r2SCAN+D3(BJ) predicts that Au₄HfSc (110) [P4/mmm, No. 123] (9.9 Å slab) has a surface formation energy of 1.66 J/m2. DFT-r2SCAN gives NbTa₂ (100) [I4/mmm, No. 139] (8.2 Å slab) a surface formation energy of 2.59 J/m2.